formula	space group	functional	mixing enthalpy with respect to Pm-3m LuF<sub>3</sub> and Pm-3m YF<sub>3</sub> [meV/atom]
YLuF6	Fm-3m	rSCAN	-0.178